{"formula": "methyl-functionalized amorphous SiO2 (model of SiOCH) with 2.8 Si-CH3/nm² and 1.4 OH/nm²", "case": "reaction O-H* + SiH2(NEt2)2 → O-SiH2(NEt2)* + HNEt2 (SiH2(NEt2)2 = bis(diethylamino)silane), supercell area of 1.45 nm²", "xc": "r²SCAN+rVV10", "remark": "one patch of a glass that a learned potential made; the slab may have a lower form", "Si–O bond length of the newly formed bond in the product [Å]": 1.65}
{"formula": "dimer-reconstructed (100) face of Si0.5Ge0.5 with OH bound to each dimer's silicon atom and H to its germanium partner, alternating sides along the row", "case": "etch step (*Ge)(*GeH)(*Si)Si(OH) + H2O(g) → (*Ge)(*GeH)Si(OH)2 + *SiH (H2O breaking the Si-Si back bond), Si site with initial bond lengths Si–O 1.66 Å, Si–Si 2.36 Å, Si–Ge 2.40 and 2.47 Å, cleavage of the 2.36 Å bond, 1.22 nm² surface cell", "xc": "r²SCAN+rVV10", "remark": "one random arrangement of the alloy", "new Si-O bond length in the product [Å]": 1.65, "new Si-H bond length in the product [Å]": 1.49}